Within LDA, ordered PbTi0.5Hf0.5O3 (Pmm2) (-3% biaxial strain in (001), no Poisson relaxation) is found to have an energy difference ΔE with respect to the unstrained lattice of 30.98 meV per atom and an average of the two in-plane principal stresses (tension taken as positive) of -13.13 GPa.

Fe3Ni8Pt (Pmmm) (under biaxial strain of -3% in the (100) plane) was studied in EAM (force field), where its energy difference ΔE with respect to the unstrained lattice equals 11.71 meV per atom and its average of the two in-plane principal stresses (tension taken as positive) equals -6.011 GPa.